First-principles data

formula	symmetry	case	method	remark	result
gaseous GeMe3(O2CH)	-	-	PBE0-D3(BJ)	-	dipole moment 2.56 D; E(HOMO) -7.89 eV; computed HOMO-LUMO energy gap 7.56 eV; zero-point energy (ZPE) 352.2 kJ/mol; S° at T = 298 K 426 J/(mol K); harmonic wavenumber of the strongest infrared band 1777 cm^-1
bare W(110)	-	surface W atom (bonded to 10 W, and to Si and Cl of the adsorbate; 0.1 Å above the adsorbate-free surface's top heavy atom; one of 2 alike) beside reacted SiH2Cl2 (split into SiH2 (on W) and 2 × Cl (on W)), coverage 0.88 per nm²	PBEsol ΔSCF on r2SCAN+rVV10 geometries	its lab check passed, but had no case like this; other products may be lower	Fermi-referenced W 4f7/2 XPS binding energy calibrated to a single measured peak 31.30 eV; binding energy offset of the tungsten 4f7/2 photoemission peak from the substrate's own peak -0.09 eV
clean Si₀.₅Ge₀.₅(001) surface with (2×1) periodicity	-	reaction SiH2Cl2(g) → SiHCl2* + H* (dissociative adsorption) at the two atoms of one dimer (bare Si and bare Si), surface supercell of 2.46 nm²	rev-vdW-DF2//r2SCAN+rVV10	r2SCAN+rVV10 missed its lab check on barriers; one random arrangement of the alloy	activation energy from the adsorbed state 0.25 eV; transition state energy with respect to the isolated reactants -0.12 eV; activation energy for the back reaction 1.97 eV; overall kinetic barrier (largest cumulative energy climb between any state and a later one) 0.25 eV
monoclinic HfO2	P21/c	N on O's site next to N on O's site, charge +2, spin 1, on the O site with 3 Hf at a mean 2.08 Å and the O site with 3 Hf at a mean 2.08 Å, about C1 symmetry, nucleus: O with 3 Hf at 2.06 to 2.11 Å, 2.66 Å from the atom with the most spin, mean of 2 alike	HSE06	-	p contribution to the site's PAW-sphere spin magnetisation 0.019 electrons
P21/c ZrO₂ co-doped with 12.5% Ga on the cation sublattice and 6.25% F on the anion sublattice	-	zero external stress, random alloy modelled by one Zr₂₈Ga₄O₆₀F₄ SQS	PBEsol	-	mean static dielectric constant at fixed strain 19.8; lowest principal static κ at fixed strain 17.5; intermediate principal clamped static permittivity ε^S 20.5; largest principal low-frequency dielectric constant, clamped (fixed strain) 21.2
two-atom system of uncharged Kr and Ru in free space	-	lowest state found, E_int/Vnn, with Vnn the nuclear repulsion energy	scalar-relativistic r2SCAN	not checked against measurements	screening function χ at an internuclear separation of 0.3 Å 0.128; screening function χ at an internuclear separation of 0.4 Å 0.0808; screening function χ at an internuclear separation of 0.45 Å 0.0651; screening function χ at an internuclear separation of 0.5 Å 0.0515; screening function χ at an internuclear separation of 0.6 Å 0.0338; screening function χ at an internuclear separation of 0.7 Å 0.0235
amorphous InGaZnO4 of low density (4.75 g/cm³)	-	In atom (neighbours O at 2.08, 2.20, 2.25 and 2.30 Å; nearest metal Ga at 2.91 Å; 2.83 Å from the defect) with the most spin in its sphere at an O vacancy holding one H (charge 0; as H on metal; the missing O was bonded to 1 In, 1 Ga and 1 Zn; nearest metals Zn at 1.7 Å, Ga at 1.9 Å, In at 2.8 Å, Ga at 3.2 Å and Zn at 3.7 Å)	r²SCAN	a learned potential made the glass; it may ionize in a larger cell; this form is never the stable one in HSE06	spin-up minus spin-down s-electron count in the atomic PAW sphere 0.135 electrons; p spin population ρp inside the atom's PAW sphere 0.057 electrons; d spin density integrated over the atom's PAW sphere 0.008 electrons
H₃O⁺-assisted Si–O bond cleavage by HF in the low-k organosilicate cluster model Si(CH₃)₃-OSiH₃ in aqueous solution	-	1 M pre-complexed etchant, +3 explicit H2O, direct reaction, no adduct formed	ωB97M-V/SMD//B3LYP-D4	this method missed its lab check; the change with temperature is unreliable	ΔG‡ at 80 °C (maximum rise in G from the reactants or any prior minimum) 89.3 kJ/mol; base-10 logarithm of the per-bond Eyring rate in s⁻¹ at 80 °C and a pre-associated etchant concentration of 1 mol L⁻¹ -0.3